* an Al vacancy near the interface of pseudomorphic Al0.25Ga0.75N on GaN(0001), 4.2 Å into the Al0.25Ga0.75N from interface 1, the Ga face, (0001), of GaN against Al0.25Ga0.75N, at a site bonded to 4 N: HSE (remark: one site in one model; the defect moves or rebonds away from this site; this method missed its lab check) Fermi level position above the GaN VBM where the stable charge state changes between +4 and +3 0.09 eV, (+4/+3) charge transition level below the CBM of GaN 3.12 eV, Fermi level position above the Al0.25Ga0.75N VBM where the stable charge state changes between +4 and +3 0.27 eV, (+4/+3) charge transition level below the CBM of Al0.25Ga0.75N 3.45 eV, Fermi level position above the GaN VBM where the stable charge state changes between +3 and +2 0.90 eV, (+3/+2) charge transition level below the CBM of GaN 2.31 eV
* In3AlAs4 (P-43m), Nb on In's site, an ordered alloy: r2SCAN+rVV10 with HSE06 band edges ZPL energy for hole capture by the 0 charge state 0.60 eV, lattice reorganization energy λ (h⁺ capture, initial q = 0) 0.11 eV, free-to-bound emission linewidth at room temperature (hole capture in charge state 0) 0.18 eV